Relaxed structures from a DFT study of the aqueous cleavage of the Si-Si bond of Si(OH)3-Si(SiH3)2GeH3 (a cluster model of SiGe) by HF2⁻; 3 further explicit waters

They can include metastable forms and fragments. Learned potentials proposed many of the starting structures.

The reactants' complex (2 F, 1 Ge, 19 H, 6 O and 4 Si atoms, charge -1, singlet), relaxed in B3LYP-D4 in a continuum of water:
32
pbc="F F F"
O 1.888 -1.906 -0.26
Si 0.403 -1.241 -0.461
O -0.606 -2.528 -0.433
O 0.402 -0.464 -1.92
Si -0.068 0.286 1.259
Si 0.98 -0.506 3.197
Si 0.816 2.396 0.76
Ge -2.415 0.489 1.673
F -3.605 -0.153 -2.431
F -1.626 0.98 -2.575
O -3.24 -2.24 -0.821
O 3.892 -0.094 -0.282
O 2.666 1.039 -2.452
H 2.661 -1.281 -0.223
H -1.584 -2.399 -0.578
H -0.389 0.095 -2.171
H 0.682 0.354 4.374
H 2.456 -0.534 3.01
H 0.528 -1.889 3.512
H 2.302 2.352 0.726
H 0.412 3.392 1.79
H 0.335 2.879 -0.562
H -3.005 -0.859 2.135
H -2.669 1.528 2.787
H -3.174 0.946 0.411
H -2.644 0.407 -2.503
H -3.585 -3.018 -1.282
H -3.41 -1.481 -1.432
H 3.81 0.495 0.484
H 3.537 0.428 -1.045
H 2.431 1.976 -2.368
H 1.82 0.55 -2.32

The products' complex (2 F, 1 Ge, 19 H, 6 O and 4 Si atoms, charge -1, singlet), relaxed in B3LYP-D4 in a continuum of water:
32
pbc="F F F"
O 0.152 -1.62 -2.923
Si 0.532 -2.378 -1.546
O -0.729 -2.593 -0.549
O 1.834 -1.75 -0.803
Si 0.117 0.542 1.463
Si -1.39 2.22 2.098
Si -0.335 -1.427 2.649
Ge 2.356 1.23 1.946
F 0.951 -3.886 -1.957
F 0.336 0.882 -3.01
O 2.604 0.622 -1.79
O -2.703 -0.805 -0.581
O -1.875 1.48 -1.799
H 0.214 -0.608 -2.984
H -3.452 -1.143 -1.093
H 2.172 -0.863 -1.111
H -1.279 2.483 3.558
H -1.107 3.491 1.378
H -2.792 1.822 1.805
H 0.652 -2.492 2.342
H -1.705 -1.94 2.391
H -0.234 -1.119 4.103
H 2.464 1.787 3.381
H 3.337 0.046 1.815
H 2.814 2.335 0.967
H -1.466 -1.918 -0.558
H 2.727 1.32 -1.129
H 1.75 0.845 -2.258
H -0.008 0.333 0.004
H -2.425 0.029 -1.046
H -2.489 1.791 -2.48
H -1.022 1.283 -2.282

An intermediate (2 F, 1 Ge, 19 H, 6 O and 4 Si atoms, charge -1, singlet), relaxed in B3LYP-D4 in a continuum of water:
32
pbc="F F F"
O -0.699 -0.461 2.556
Si -0.882 -0.179 0.905
O 0.232 1.215 1.068
O -2.121 0.855 0.381
Si 0.487 -1.314 -0.645
Si -0.23 -0.9 -2.835
Si 2.763 -0.779 -0.509
Ge 0.291 -3.676 -0.317
F -2.014 -1.533 0.804
F -0.067 3.009 2.574
O 0.834 2.636 -1.178
O -1.846 2.631 -1.68
O 0.233 1.163 4.608
H -1.225 -1.21 2.869
H 0.49 1.661 0.221
H -2.952 0.383 0.221
H -1.707 -1.059 -2.94
H 0.394 -1.843 -3.804
H 0.109 0.481 -3.275
H 3.574 -1.661 -1.394
H 3.267 -0.956 0.88
H 3.035 0.627 -0.913
H 1.401 -4.456 -1.061
H -1.066 -4.208 -0.83
H 0.397 -4.044 1.18
H 0.05 2.168 1.88
H 1.32 2.14 -1.853
H -0.098 2.682 -1.508
H -1.987 1.978 -0.951
H -2.106 2.165 -2.489
H 0.188 1.987 4.084
H -0.067 0.497 3.95

An intermediate (2 F, 1 Ge, 19 H, 6 O and 4 Si atoms, charge -1, singlet), relaxed in B3LYP-D4 in a continuum of water:
32
pbc="F F F"
O -3.52 0.766 1.761
Si -2.076 1.264 1.21
O -1.956 1.441 -0.391
O -0.909 0.307 1.837
Si 1.768 0.348 -0.118
Si 4.015 -0.322 -0.17
Si 2.115 2.59 0.489
Ge 1.466 0.726 -2.478
F -1.923 2.752 1.799
F -3.938 -1.904 1.509
O -2.14 -0.783 -1.817
O -1.634 -2.379 1.922
O -0.325 -2.339 -0.444
H -3.767 -0.182 1.67
H -2.025 0.619 -0.961
H -0.067 0.207 1.305
H 4.181 -1.676 -0.785
H 4.6 -0.439 1.202
H 4.955 0.567 -0.923
H 3.136 3.349 -0.301
H 0.858 3.393 0.381
H 2.546 2.722 1.915
H 1.29 -0.598 -3.275
H 2.618 1.477 -3.214
H 0.19 1.554 -2.794
H 0.194 -3.038 -0.872
H -3.023 -1.17 -1.714
H -1.524 -1.425 -1.389
H -1.304 -1.476 2.138
H -1.183 -2.564 1.058
H 0.321 -1.621 -0.228
H -2.937 -2.169 1.679
